Computed values

Q: What does at 0 K, PBEsol give for KCaF3 in R3c?
A: The maximum clamped Pockels coefficient r^S is 2.04 pm/V, the highest clamped EO figure of merit n³r is 6.3 pm/V and the maximum clamped EO figure of merit n³r/ε_r (ε_r in the field direction) is 0.37 pm/V.

Q: What does at 0 K, r2SCAN give for chalcopyrite CdSiAs2?
A: The maximum clamped Pockels coefficient r^S is 4.28 pm/V, the clamped (n³r/ε)_max with ε along the field is 11.95 pm/V and the highest clamped EO figure of merit n³r is 165.3 pm/V.

Task: estimate the at 0 K, r2SCAN+rVV10 result for monoclinic CsInSbBr7 in Cm, #8.
Answer: maximum clamped Pockels coefficient r^S 8.92 pm/V, highest clamped EO figure of merit n³r 59.1 pm/V and clamped (n³r/ε)_max with ε along the field 7.59 pm/V

Task: estimate the at 0 K, PBEsol result for orthorhombic VSbO4 in Pmn21, #31.
Answer: maximum clamped Pockels coefficient r^S 5.77 pm/V, highest clamped EO figure of merit n³r 58.5 pm/V and maximum clamped EO figure of merit n³r/ε_r (ε_r in the field direction) 5.53 pm/V